According to LAK with a full core hole on r²SCAN geometries, an O atom (neighbours Zn at 2.04 Å (which has 4 O), In at 2.11 Å (5 O), In at 2.15 Å (6 O), In at 2.20 Å (5 O)) in amorphous InGaZnO4 of low density (4.75 g/cm³) (defect-free, quenched sample 5, 1 eV broadening, energy scale calibrated to ZnO's measured peak) (remark: such values missed their lab check; a learned potential made the glass) has an onset of the O K-edge absorption (where the cross-section reaches 0.25 Mb) of 531.65 eV, a centroid of the O K-edge absorption (over 528 to 548 eV) of 538.48 eV, a peak energy of the O K-edge absorption (1st of 4 peaks) of 534.3 eV, a peak energy of the O K-edge absorption (2nd of 4 peaks) of 536.7 eV, a peak energy of the O K-edge absorption (3rd of 4 peaks) of 539.7 eV and a peak energy of the O K-edge absorption (4th of 4 peaks) of 547.0 eV.
According to r²SCAN with a full core hole, the O atom (of those within 4 Å) whose 1s level changes most at an O vacancy (charge 0) in non-crystalline In–Ga–Zn oxide with [In]:[Ga]:[Zn] = 2:3:1 (remark: such values missed their lab check; a learned potential made the glass; some sites may ionize in a larger cell; some sites include a lasting rearrangement of the glass) has an onset of the O K-edge absorption (where the cross-section reaches 0.25 Mb, with 1 eV broadening, calibrated to ZnO's measured peak, mean over 32 sites) of 531.83 eV, an onset of the O K-edge absorption (where the cross-section reaches 0.25 Mb, with 1 eV broadening, calibrated to ZnO's measured peak, lowest of 32 sites) of 530.68 eV, an onset of the O K-edge absorption (where the cross-section reaches 0.25 Mb, with 1 eV broadening, calibrated to ZnO's measured peak, highest of 32 sites) of 533.31 eV, a scatter (1σ) of the onset of the O K-edge absorption (over 32 sites) of 0.62 eV, an onset of the O K-edge absorption (where the cross-section reaches 0.25 Mb, with 1 eV broadening, calibrated to ZnO's measured peak, mean over the 6 sites where it's bonded to 2 In and 1 Ga) of 531.53 eV and an onset of the O K-edge absorption (where the cross-section reaches 0.25 Mb, with 1 eV broadening, calibrated to ZnO's measured peak, mean over the 3 sites where it's bonded to 2 In, 1 Ga and 1 Zn) of 532.21 eV.